Computed values

gamma-tellurium dioxide (P2_12_12_1), (100) surface plane, 6.4-Å-thick slab | HISS | EA: 3.38 eV
CdPbAsP (Cc), (010) surface plane, 12.9-Å-thick slab | WC | EA: 4.59 eV
Cs2PbF6 (P-3m1), (11-20) surface plane, 6.4-Å-thick slab | r2SCAN | EA: 3.74 eV
Ca2Ti3O8 (C2/m), (110) surface plane, 10.4-Å-thick slab | HISS | EA: 2.26 eV
Bi2S2Se (Immm), (010) surface plane, 8.3-Å-thick slab | r2SCAN | EA: 4.57 eV
Al2PAs (Pmn2_1), (100) surface plane, 9.8-Å-thick slab | r2SCAN+rVV10 | EA: 3.81 eV
YAlO3, (010) film, about 11 Å thick (on the ordered crystal's own axes) | HISS | EA: 1.73 eV
InAl2Sb3 (Cc), (010) surface, 13.3 Å film | WC | EA: 4.00 eV
Rb4BeP2 (R-3m), (11-20) surface, 5.7 Å film | PBEsol | EA: 1.21 eV
Rb2VSe5 (C2), (001) surface plane, 14.8-Å-thick slab | r2SCAN+rVV10 (remark: not the ground state) | EA: 4.15 eV
SiSn (P4_322), (001) surface plane, 5.9 Å slab, dangling bonds saturated with H | LAK | EA: 3.09 eV
K2HgCl4 (C2/m), (010) surface plane, 8.3-Å-thick slab | WC | EA: 3.23 eV